Calculated properties

Calculations on gaseous IrO2(OH)2 (name: dihydroxodioxoiridium) with r²SCAN-D4//ωB97X-D3(BJ) (remark: not checked against measurements) yield a vertical IE of 9.27 eV, a first adiabatic ionization energy of 9.16 eV, an EA_vert of 1.55 eV and an adiabatic electron affinity of 2.69 eV.

Calculations on gaseous CF3Br (name: bromotrifluoromethane) with B2GP-PLYP-D3(BJ)//ωB97X-D3(BJ) yield a vertical IE of 11.77 eV.

Calculations on gaseous Si(NMe2)2(OH) (name: bis(dimethylamido)(hydroxo)silicon) with PBE0-D3(BJ)//ωB97X-D3(BJ) (remark: not checked against measurements) yield a vertical IE of 6.89 eV, a first adiabatic ionization energy of 5.49 eV, an EA_vert of 0.22 eV, an adiabatic electron affinity of 0.96 eV and a vertical detachment energy of the anion of 1.76 eV.

With PBE0-D3(BJ)//ωB97X-D3(BJ), we obtain for gaseous MnO2 (name: manganese dioxide) (remark: the double hybrid and the other functionals disagree) a vertical IE of 10.41 eV.

With PBE0-D3(BJ)//ωB97X-D3(BJ), we obtain for gaseous Ti(MeCp)Br3 (name: tribromo(methylcyclopentadienyl)titanium) (remark: not checked against measurements) a vertical IE of 8.93 eV, a first adiabatic ionization energy of 8.68 eV, an EA_vert of 1.85 eV, an adiabatic electron affinity of 2.29 eV and a vertical detachment energy of the anion of 2.53 eV.

Calculations on gaseous InFBr (name: bromofluoroindium) with CCSD(T)//ωB97X-D3(BJ) (remark: not checked against measurements) yield a vertical IE of 9.24 eV, a first adiabatic ionization energy of 8.33 eV, an EA_vert of 2.79 eV, an adiabatic electron affinity of 3.31 eV and a vertical detachment energy of the anion of 3.69 eV.

With r²SCAN-D4//ωB97X-D3(BJ), we obtain for gaseous SnCl(NMe2) (name: chloro(dimethylamido)tin) (remark: not checked against measurements) a vertical IE of 8.29 eV, an EA_vert of 0.57 eV, an adiabatic electron affinity of 0.90 eV and a vertical detachment energy of the anion of 1.55 eV.

Calculations on gaseous SiCl3(OtBu) (name: (tert-butoxy)trichlorosilane) with B2GP-PLYP-D3(BJ)//ωB97X-D3(BJ) (remark: not checked against measurements) yield a vertical IE of 10.87 eV, a first adiabatic ionization energy of 9.90 eV, an adiabatic electron affinity of 0.20 eV and a vertical detachment energy of the anion of 2.47 eV.

With PBE0-D3(BJ)//ωB97X-D3(BJ), we obtain for gaseous NiHCl (name: chlorohydridonickel) (remark: not checked against measurements) a vertical IE of 10.94 eV, an adiabatic ionization potential with rearrangement of the cation of 8.27 eV, an EA_vert of 2.19 eV, an adiabatic electron affinity of 2.38 eV and a vertical detachment energy of the anion of 2.49 eV.

Calculations on gaseous In(MeCp) (name: (methylcyclopentadienyl)indium) with PBE0-D3(BJ)//ωB97X-D3(BJ) (remark: not checked against measurements) yield a vertical IE of 8.04 eV.

Calculations on gaseous SbCl2(NMe2) (name: dichloro(dimethylamido)antimony) with CCSD(T)//ωB97X-D3(BJ) (remark: not checked against measurements) yield a vertical IE of 8.92 eV, a first adiabatic ionization energy of 8.22 eV, an adiabatic electron affinity of 1.40 eV and a vertical detachment energy of the anion of 2.89 eV.

With B2GP-PLYP-D3(BJ)//ωB97X-D3(BJ), we obtain for gaseous YMe (name: methylyttrium) (remark: not checked against measurements) a vertical IE of 6.08 eV and a first adiabatic ionization energy of 6.08 eV.

With PBE0-D3(BJ)//ωB97X-D3(BJ), we obtain for gaseous MnI3 (name: manganese triiodide) (remark: not checked against measurements; lacks the spin-orbit correction) a vertical IE of 8.97 eV.

Calculations on gaseous ZnCl(NEtMe) (name: chloro(ethylmethylamido)zinc) with PBE0-D3(BJ)//ωB97X-D3(BJ) (remark: not checked against measurements) yield a vertical IE of 7.84 eV, a first adiabatic ionization energy of 7.64 eV, an adiabatic electron affinity of 0.54 eV and a vertical detachment energy of the anion of 1.86 eV.

Calculations on gaseous InH3(NHMe2) (name: (dimethylamine)trihydridoindium) with B2GP-PLYP-D3(BJ)//ωB97X-D3(BJ) (remark: not checked against measurements) yield a vertical IE of 9.39 eV and an adiabatic ionisation potential (AIP) for forming the cation as weakly bound fragments of 7.42 eV.

Calculations on gaseous InCl(AsH3) (name: (arsine)chloroindium) with B2GP-PLYP-D3(BJ)//ωB97X-D3(BJ) (remark: not checked against measurements) yield a vertical IE of 8.95 eV, a first adiabatic ionization energy of 8.36 eV, an EA_vert of 0.28 eV, an adiabatic electron affinity of 0.40 eV and a vertical detachment energy of the anion of 0.50 eV.

Calculations on gaseous BMe2Et (name: ethyldimethylborane) with r²SCAN-D4//ωB97X-D3(BJ) (remark: this method's mean absolute error is over its lab check's limit) yield a vertical IE of 9.87 eV.

Calculations on gaseous V(NH2)4 (name: tetraamidovanadium) with r²SCAN-D4//ωB97X-D3(BJ) (remark: not checked against measurements) yield a vertical IE of 7.17 eV, a first adiabatic ionization energy of 6.52 eV, an adiabatic electron affinity of 0.20 eV and a vertical detachment energy of the anion of 0.75 eV.

With PBE0-D3(BJ)//ωB97X-D3(BJ), we obtain for gaseous Hdmamp (name: 1-dimethylamino-2-methyl-2-propanol) a vertical IE of 8.30 eV and a first adiabatic ionization energy of 7.26 eV.

With ωB97M-V//ωB97X-D3(BJ), we obtain for gaseous Ru(dmpd)2 (name: bis(2,4-dimethylpentadienyl)ruthenium) (remark: not checked against measurements) a vertical IE of 7.07 eV and a first adiabatic ionization energy of 6.43 eV.

With B2GP-PLYP-D3(BJ)//ωB97X-D3(BJ), we obtain for gaseous GeCl3I (name: trichloroiodogermane) a vertical IE of 10.26 eV.

With PBE0-D3(BJ)//ωB97X-D3(BJ), we obtain for gaseous SiH2(NHMe2) (name: (dimethylamine)dihydridosilicon) (remark: not checked against measurements) a vertical IE of 7.23 eV and a first adiabatic ionization energy of 6.62 eV.

With ωB97M-V//ωB97X-D3(BJ), we obtain for gaseous Cu(NMe2) (name: (dimethylamido)copper) (remark: not checked against measurements) a vertical IE of 6.98 eV, an EA_vert of 0.69 eV, an adiabatic electron affinity of 0.80 eV and a vertical detachment energy of the anion of 0.87 eV.

Calculations on gaseous SCl3 (name: sulfur trichloride) with PBE0-D3(BJ)//ωB97X-D3(BJ) (remark: not checked against measurements) yield a vertical IE of 9.51 eV, an EA_vert of 2.66 eV and a vertical detachment energy of the anion of 4.17 eV.

With r²SCAN-D4//ωB97X-D3(BJ), we obtain for gaseous Zr(O)H (name: hydridooxozirconium) (remark: not checked against measurements) a vertical IE of 7.13 eV, a first adiabatic ionization energy of 7.08 eV, an EA_vert of 0.91 eV, an adiabatic electron affinity of 1.14 eV and a vertical detachment energy of the anion of 1.16 eV.

Calculations on gaseous Zr(OH) (name: hydroxozirconium) with B2GP-PLYP-D3(BJ)//ωB97X-D3(BJ) (remark: not checked against measurements; spin-contaminated) yield a vertical IE of 6.14 eV, a first adiabatic ionization energy of 6.13 eV, an EA_vert of 0.22 eV, an adiabatic electron affinity of 0.37 eV and a vertical detachment energy of the anion of 0.55 eV.

With r²SCAN-D4//ωB97X-D3(BJ), we obtain for gaseous Zr(iPr)Cl3 (name: trichloro(isopropyl)zirconium) (remark: not checked against measurements) a vertical IE of 8.95 eV, a first adiabatic ionization energy of 8.21 eV, an EA_vert of 0.56 eV, an adiabatic electron affinity of 1.12 eV and a vertical detachment energy of the anion of 1.65 eV.

With B2GP-PLYP-D3(BJ)//ωB97X-D3(BJ), we obtain for gaseous Rh(CO)(CNMe) (name: carbonyl(methyl isocyanide)rhodium) (remark: not checked against measurements) a vertical IE of 7.05 eV, an EA_vert of 1.09 eV, an adiabatic electron affinity of 1.88 eV and a vertical detachment energy of the anion of 2.69 eV.

Calculations on gaseous NiH(acac) (name: (acetylacetonato)hydridonickel) with r²SCAN-D4//ωB97X-D3(BJ) (remark: not checked against measurements) yield a vertical IE of 8.42 eV, a first adiabatic ionization energy of 7.91 eV, an EA_vert of 0.87 eV, an adiabatic electron affinity of 1.18 eV and a vertical detachment energy of the anion of 1.59 eV.

Calculations on gaseous WHF2 (name: difluorohydridotungsten) with B2GP-PLYP-D3(BJ)//ωB97X-D3(BJ) (remark: not checked against measurements; a ground state's spin is unsure) yield a vertical IE of 8.64 eV, a first adiabatic ionization energy of 8.14 eV, an EA_vert of 0.91 eV, an adiabatic electron affinity of 1.17 eV and a vertical detachment energy of the anion of 1.65 eV.

With PBE0-D3(BJ)//ωB97X-D3(BJ), we obtain for gaseous SiMe3(tBu) (name: (tert-butyl)trimethylsilane) (remark: not checked against measurements) a vertical IE of 9.03 eV and a first adiabatic ionization energy of 8.06 eV.

Calculations on gaseous Ta(tBu)Cl4 (name: (tert-butyl)tetrachlorotantalum) with r²SCAN-D4//ωB97X-D3(BJ) (remark: not checked against measurements) yield a vertical IE of 9.58 eV, a first adiabatic ionization energy of 7.88 eV, an EA_vert of 1.73 eV, an adiabatic electron affinity of 2.02 eV and a vertical detachment energy of the anion of 2.24 eV.